r²SCAN on HSE06 geometries run on hexagonal lanthanum sesquioxide (P-3m1), oxygen divacancy, charge +1, spin 1/2, on the O site with 6 La at a mean 2.73 Å and the O site with 4 La at a mean 2.39 Å, about Cs symmetry, nucleus: La with 6 O at 2.33 to 2.74 Å, 6.69 Å from the atom with the most spin finished: net unpaired spin inside the atomic Voronoi polyhedron = 0.109 electrons
ωB97M-V//ωB97X-D3(BJ) run on gaseous InH2(py), name: dihydrido(pyridine)indium (remark: not checked against measurements) finished: adiabatic ionisation energy = 5.16 eV
LAK on r²SCAN geometries run on Ga2O3 in the amorphous state, Ga atom (bonded to 5 O at 1.88 to 2.00 Å), quenched structure 4, no defects (remark: such values missed their lab check; a learned potential made the glass) finished: ⁷¹Ga NMR quadrupolar coupling parameter C_Q = 17.2 MHz
B2GP-PLYP-D3(BJ)//ωB97X-D3(BJ) run on gas-phase dissociative electron attachment e⁻ + NEt2 → CH3CHNCH2CH3 + H⁻, parent molecule: diethylaminyl radical (remark: not checked against measurements) finished: thermochemical threshold E_th(0 K) = 0.68 eV
r²SCAN+rVV10 run on amorphous Si3N4 with 4.3×10¹⁴ cm⁻² NH2 and 4.3×10¹⁴ cm⁻² NH, reaction N-H* + Ru(EtCp)(NC4H4) → N-Ru(NC4H4)* + EtCpH (Ru(EtCp)(NC4H4) = (ethylcyclopentadienyl)(pyrrolyl)ruthenium), A = 1.16 nm² per cell (remark: this method missed its lab check on barriers; its edge-sharing tetrahedra may be unusually reactive; one patch of a glass that a learned potential made; the slab has a lower form) finished: activation energy from the adsorbed state = 2.09 eV, energy of the transition state with respect to the separated reactants = 1.14 eV
ωB97X-D3(BJ) run on gaseous BEt3, name: triethylborane finished: r(B-C) (center to ligand) = 1.579 angstrom, carbon–boron–carbon angle = 120 deg
RPBE//r²SCAN+rVV10 run on initially bare TiN(100), after adsorbing 8.4 F per nm², removal of one surface atom as NF3(g), 0.71 nm² cell (remark: not checked against measurements; an upper bound) finished: lowest removal energy found among the sites, with any ligands supplied by the surface = 11.48 eV
DFT (r2SCAN) run on amorphous InGaZnO4 of low density (5.24 g/cm³), O atom (bonded to 1 In, 1 Ga and 1 Zn; to 1 In, 1 Ga and 2 Zn without the defect; 2.16 Å from the defect) at an O vacancy (charge 0; the missing O was bonded to 2 In and 1 Ga; nearest metals In at 1.7 Å, In at 1.8 Å, Ga at 2.2 Å, Ga at 2.9 Å and In at 3.4 Å) (remark: not checked against measurements; a learned potential made the glass; with the core hole its sign may differ) finished: ΔE_B(O 1s, initial state) with respect to the pristine-film O average = -0.47 eV, initial-state O 1s core-level binding energy shift relative to the same atom in the defect-free structure = -0.48 eV
DFT (r2SCAN) run on amorphous InGaO_x (In/Ga = 1/1), In atom (neighbours O at 2.06, 2.09, 2.12, 2.15 and 2.39 Å; nearest metal In at 3.29 Å; 2.2 Å from the defect) at an O vacancy (charge +2; the missing O was bonded to 2 In and 1 Ga; nearest metals In at 2.2 Å, In at 2.2 Å, Ga at 2.3 Å, Ga at 3.5 Å and Ga at 3.5 Å) (remark: not checked against measurements; a learned potential made the glass; without the cell's charged background, about 0.2 eV higher per unit of positive charge; with the core hole its sign may differ) finished: ΔE_B(In 1s, initial state) with respect to the pristine-film In average = 0.76 eV, initial-state In 1s core-level binding energy shift relative to the same atom in the defect-free structure = 0.96 eV
rev-vdW-DF2 run on Cu substituting for one Al atom at a depth of 5.3 Å in Al-terminated Al3Ta(110) (remark: this method missed its lab check on pure metals) finished: substitutional formation energy E_form (Cu supplied by solid copper, Al removed to solid aluminum) = 0.50 eV
DFT (r2SCAN) run on monoclinic hafnium(IV) oxide (P21/c), Ru incorporated on the Hf sublattice, total magnetic moment 3 μB for q = +1 and 2 μB for q = 0 (remark: the host also self-traps holes; such values missed their lab check) finished: spectral width of the emission at T = 0 K (h⁺ capture, initial q = 0) = 0.46 eV
DFT (LDA) run on wurtzite AlN with Nd on 4.17% of the cation sites, stress-free, one quasi-random Al46Nd2N48 cell (remark: the same calculation in r2SCAN+rVV10 missed its lab check) finished: thickness-extensional coupling factor squared, k_t² = 8.1 %
r²SCAN ΔSCF on r²SCAN+rVV10 geometries run on clean (001) face of TiSi2 in the C54 structure, Mg atom (bonded to 7 C, and to 2 Si and Ti of the surface) of intact adsorbed MgCp2, surface coverage 0.64 nm⁻² (remark: its lab check passed, but had no case like this; the thin slab distorts; the surface is metastable, as it has a lower form; partly dissociated, with a bond stretched by over 18%; its calibration, in a metal, may not carry over) finished: binding energy E_b of the magnesium 2p3/2 level with respect to the Fermi energy after calibration to one experimental line = 50.87 eV
ωB97M-V//ωB97X-D3(BJ) run on electron-induced heterolytic cleavage SF4Br → SF3Br⁺ + F⁻ in the gas phase (remark: not checked against measurements; a species has a lower, rearranged form; the neutral has a lower form) finished: thermochemical threshold E_th(0 K) = 7.73 eV
RPBE//r²SCAN+rVV10 run on Br-adsorbed Ir(111) (θ = 7.9 Br/nm², initially adsorbate-free surface), reaction HBr(g) → Br(surface) + 1/2 H2(g), surface area of 0.76 nm² per cell (remark: r2SCAN+rVV10 missed its lab check) finished: average reaction energy from zero to this coverage = -0.39 eV
PBE0-D3(BJ)//ωB97X-D3(BJ) run on the gas-phase ion-pair formation e⁻ + GeBrI2 → GeBrI⁺ + I⁻ + e⁻ (remark: not checked against measurements) finished: thermochemical threshold E_th(0 K) = 7.33 eV